First-principles data

reaction Cu(dmap)2* → Cu(CH3N(CH3)CH2CH(CH2)O)(dmap)* + H* on Al-terminated θ-CuAl2(001) precovered with 16.4 H per nm², 1.83 nm² cell, dmap: 1-dimethylamino-2-propoxide
functional: harmonic transition-state theory on rev-vdW-DF2
remark: this method missed its lab check on clean surfaces' barriers; the barrier may be far too high, as the path may not begin at the reactant's lowest pose; the surface itself rearranges; the layer rearranges into a higher form than its reference, and a lower one may exist; may include a further rebuilding of the surface; may be too fast, as any rise to the separated fragments isn't counted
log10 of the reaction probability per collision from the gas (300 °C, if the layer doesn't block it): -4.8

the reaction WOCl4* → WCl4* + O* on Si-terminated tetragonal WSi2(112) precovered with 5.6 I per nm², 1.24 nm² cell
functional: harmonic transition-state theory on RPBE//rev-vdW-DF2
remark: the layer has a lower arrangement that the search missed; the barrier may be too high, as the path starts above the reactants' lowest state; the surface itself rearranges; the layer rearranges into a higher form than its reference, and a lower one may exist; may include a further rebuilding of the surface; may be too fast, as any rise to the separated fragments isn't counted
log10 of the reaction probability per collision from the gas (300 °C, if the layer doesn't block it): -24.8

reaction Ni(CO)₄* → Ni(CO)₃* + CO* on the Ni/Si termination of NiSi(111) precovered by N(CH₃)₂ at 2.6 per nm², 1.16 nm² surface supercell
functional: harmonic transition-state theory on optB88-vdW//rev-vdW-DF2
remark: the same calculation in rev-vdW-DF2 missed its lab check on clean surfaces' barriers; the layer rearranges into a higher form than its reference, and a lower one may exist; any barrier to entering the layer is left out; may be too fast, as any rise to the separated fragments isn't counted
log10 of the reaction probability per collision from the gas (300 °C, if the layer doesn't block it): -5.6

the reaction CH3OH* → CH2OH* + H* on Mo(110) precovered with 8.0 O per nm², 1.12 nm² cell
functional: harmonic transition-state theory on rev-vdW-DF2
remark: this method missed its lab check on clean surfaces' barriers; any barrier to entering the layer is left out
log10 of the reaction probability per collision from the gas (300 °C, if the layer doesn't block it): -5.6

reaction Ir(acac)(CO)2* → Ir(CH3C(O)CC(CH3)O)(CO)2* + H* on Ir(211) precovered with 5.5 H per nm², 1.82 nm² cell, acac: acetylacetonate
functional: harmonic transition-state theory on r²SCAN+rVV10//rev-vdW-DF2
remark: the same calculation in rev-vdW-DF2 missed its lab check on clean surfaces' barriers; the barrier may be far too high, as the path may not begin at the reactant's lowest pose; may be too fast, as any rise to the separated fragments isn't counted
log10 of the reaction probability per collision from the gas (300 °C, if the layer doesn't block it): 0.0

elementary step HCOOH* → CHOH* + O* on C₂H₅-covered Ru(10-15) with 5.9 preadsorbed C₂H₅ per nm², 1.35 nm² surface supercell
functional: harmonic transition-state theory on optB88-vdW//rev-vdW-DF2
remark: the same calculation in rev-vdW-DF2 missed its lab check on clean surfaces' barriers; the layer has a lower arrangement that the search missed; the layer rearranges into a higher form than its reference, and a lower one may exist; the search may have missed a lower arrangement of the layer
log10 of the reaction probability per collision from the gas (300 °C, if the layer doesn't block it): -9.5

reaction Sc(Me-amd)Cp2* → Sc(cyclo[CCHCHCHCH])(Me-amd)(Cp)* + H* on Al/Sc-terminated Al3Sc(111) precovered with 10.3 Sc per nm², 2.03 nm² cell, Me-amd: N,N'-dimethylacetamidinate
functional: harmonic transition-state theory on rev-vdW-DF2
remark: this method missed its lab check on clean surfaces' barriers; the barrier may be far too high, as the path may not begin at the reactant's lowest pose; the surface itself rearranges; the program warned about an electronic state; the barrier may be far too high, as the top wasn't joined to the reactant; no saddle, as the path falls straight to the products; may be too fast, as any rise to the separated fragments isn't counted
log10 of the reaction probability per collision from the gas (300 °C): 0.0

elementary step RhCl(PF₃)₂* → RhCl(PF₃)* + PF₃* on Rh(211) at an Si precoverage of 4.5 nm⁻², 1.78 nm² surface supercell
functional: harmonic transition-state theory on optB88-vdW//rev-vdW-DF2
remark: the same calculation in rev-vdW-DF2 missed its lab check on clean surfaces' barriers; no saddle, as the path falls straight to the products; may be too fast, as any rise to the separated fragments isn't counted; further bonds break past the saddle
log10 of the reaction probability per collision from the gas (300 °C): 0.0

C54-TiSi₂(111) surface step SiH₃Cl(a) → SiH₃(a) + Cl(a) (Si-terminated, 4.4 CH₃CH(CH₃)O/nm² preadsorbed), 1.36 nm² surface supercell
functional: harmonic transition-state theory on rev-vdW-DF2
remark: this method missed its lab check on clean surfaces' barriers; the layer has a lower arrangement that the search missed; the saddle has no imaginary mode on a rigid slab; the surface itself rearranges; counts from the reactant's rearranged layer; the top may be too high, as its layer is in a higher form than the reactant's; the search may have missed a lower arrangement of the layer; further bonds break past the saddle
log10 of the reaction probability per collision from the gas (300 °C, if the layer doesn't block it): -10.2

reaction Co(tmeda)Cl2* → Co(tmeda)Cl* + Cl* on Co/Si-terminated CoSi(100) precovered with 2.6 N(CH3)2 per nm², 1.56 nm² cell, tmeda: tetramethylethylenediamine
functional: harmonic transition-state theory on optB88-vdW//rev-vdW-DF2
remark: the same calculation in rev-vdW-DF2 missed its lab check on clean surfaces' barriers; any barrier to entering the layer is left out; no saddle was found on the path; may be too fast, as any rise to the separated fragments isn't counted
log10 of the reaction probability per collision from the gas (300 °C, if the layer doesn't block it): 0.0

elementary step MoO₂Br₂* → MoO₂Br* + Br* on the Si termination of tetragonal MoSi₂(112) at 5.6 nm⁻² I precoverage, 1.24 nm² surface supercell
functional: harmonic transition-state theory on RPBE//rev-vdW-DF2
remark: the surface itself rearranges; the layer rearranges into a higher form than its reference, and a lower one may exist; the search may have missed a lower arrangement of the layer; may be too fast, as any rise to the separated fragments isn't counted
log10 of the reaction probability per collision from the gas (300 °C, if the layer doesn't block it): -21.8

reaction Rh(CH2CHCH2)(CO)2* → Rh(CH2CCH2)(CO)2* + H* on Si-terminated MnP-type RhSi(011) (axes b < a < c) precovered with 3.8 CH2CHCH2 per nm², 1.58 nm² surface supercell
functional: harmonic transition-state theory on optB88-vdW//rev-vdW-DF2
remark: the same calculation in rev-vdW-DF2 missed its lab check on clean surfaces' barriers; the layer has a lower arrangement that the search missed; the surface itself rearranges; the barrier may be too low, as DFT didn't follow the whole path; any barrier to entering the layer is left out; may be too fast, as any rise to the separated fragments isn't counted
log10 of the reaction probability per collision from the gas (300 °C, if the layer doesn't block it): -5.8

SiH₂I₂(ads) → SiHI₂(ads) + H(ads) on Si-terminated CoSi₂(111), acac-precovered at 3.4 nm⁻², 1.49 nm² cell, acac: acetylacetonate
functional: harmonic transition-state theory on optB88-vdW//rev-vdW-DF2
remark: the same calculation in rev-vdW-DF2 missed its lab check on clean surfaces' barriers; the layer has a lower arrangement that the search missed; the surface itself rearranges; counts from the reactant's rearranged layer; the top may be too high, as its layer is in a higher form than the reactant's
log10 of the reaction probability per collision from the gas (300 °C, if the layer doesn't block it): -7.5

SiH₃Cl(ads) → SiH₃(ads) + Cl(ads) on Si-terminated PtSi(011), axes b < a < c, at an F precoverage of 5.1 nm⁻², 1.58 nm² surface supercell
functional: harmonic transition-state theory on RPBE//rev-vdW-DF2
log10 of the reaction probability per collision from the gas (300 °C, if the layer doesn't block it): -23.5

the reaction Ni(tmeda)Cl2* → NiCl2* + tmeda* on Al/Ni-terminated NiAl(110) precovered with 11.0 H per nm², 1.64 nm² cell, tmeda: tetramethylethylenediamine
functional: harmonic transition-state theory on rev-vdW-DF2
remark: this method missed its lab check on clean surfaces' barriers; any barrier to entering the layer is left out; only an estimate, as no saddle converged; may be too fast, as any rise to the separated fragments isn't counted
log10 of the reaction probability per collision from the gas (300 °C, if the layer doesn't block it): 0.0

reaction AlH3(N(CH3)3)* → AlH2(N(CH3)3)* + H* on Al-terminated RuAl(100) precovered with 2.5 Me-amd per nm², 1.61 nm² cell, Me-amd: N,N'-dimethylacetamidinate
functional: harmonic transition-state theory on rev-vdW-DF2
remark: this method missed its lab check on clean surfaces' barriers; any barrier to entering the layer is left out; may be too fast, as any rise to the separated fragments isn't counted
log10 of the reaction probability per collision from the gas (300 °C, if the layer doesn't block it): 0.0

the reaction SiH3Cl* → SiH3* + Cl* on Si-terminated NbSi2(10-12) precovered with 7.8 CH3 per nm², 1.53 nm² cell
functional: harmonic transition-state theory on r²SCAN+rVV10//rev-vdW-DF2
remark: the same calculation in rev-vdW-DF2 missed its lab check on clean surfaces' barriers; the barrier may be too high, as the path starts above the reactants' lowest state; the surface itself rearranges; the layer rearranges into a higher form than its reference, and a lower one may exist; may include a further rebuilding of the surface; the barrier may be too low, as DFT didn't follow the whole path
log10 of the reaction probability per collision from the gas (300 °C, if the layer doesn't block it): -9.0

the reaction SiH3Cl* → SiH3* + Cl* on Ru/Si-terminated CsCl-type RuSi(110) precovered with 6.2 CO per nm², 0.97 nm² cell
functional: harmonic transition-state theory on optB88-vdW//rev-vdW-DF2
remark: the same calculation in rev-vdW-DF2 missed its lab check on clean surfaces' barriers
log10 of the reaction probability per collision from the gas (300 °C, if the layer doesn't block it): -3.7

H transfer to the surface (Si₂H₆* → SiH₃SiH₂* + H*) on the Si-terminated Mo₃Si(110) slab with a preadsorbed O layer of 17.0 atoms nm⁻², 1.35 nm² surface supercell
functional: harmonic transition-state theory on r²SCAN+rVV10//rev-vdW-DF2
remark: the same calculation in rev-vdW-DF2 missed its lab check on clean surfaces' barriers; the layer has a lower arrangement that the search missed; the barrier may be too high, as the path starts above the reactants' lowest state; the surface itself rearranges; counts from the reactant's rearranged layer; the top may be too high, as its layer is in a higher form than the reactant's; the search may have missed a lower arrangement of the layer; may include a further rebuilding of the surface
log10 of the reaction probability per collision from the gas (300 °C, if the layer doesn't block it): -39.2